DFT results

* CdMg3Te4 in P-43m: r2SCAN+rVV10 average volume per atom 34 Å³ per atom